Computed values

a free-standing (011) film of 8 cation layers cut from polar orthorhombic (Pca21) HfO2, polar axis c, with 3 NH3 taken up on each face per 37 Å² cell
functional: r²SCAN on r²SCAN+rVV10 geometries
remark: not checked against measurements; includes the effect of the field from its faces' net charge; the bare film is only metastable; it may have no barrier to the lower form; only metastable
integral adsorption energy per NH<sub>3</sub>, starting from the uncovered film (negative for exothermic uptake): -1.029 eV

free-standing (110) slab of tetragonal (P42/nmc) ZrO<sub>2</sub> with 6 cation layers, indices referred to a 3.6 × 3.6 × 5.2 Å cell, 1 O adsorbed as peroxide per 26 Å² surface cell on each side
functional: one-shot HSE06 on r²SCAN+rVV10 orbitals and geometries
remark: not checked against measurements; the bare film is only metastable; it may have no barrier to the lower form; only metastable
oxygen adsorption energy E<sub>ads</sub> per adatom in the peroxo configuration, with respect to the clean film and O<sub>2</sub> (exothermic if negative): 0.041 eV
shift in bulk-based ionization potential from the bare-slab value (averaged over both surfaces): -0.01 eV